Crystal	Space group	System	Theory	Specific surface energy [J/m^2]
Ag3GaAl2	Pmmn	(010) surface, 4.4 Å film	DFT (PBEsol)	1.21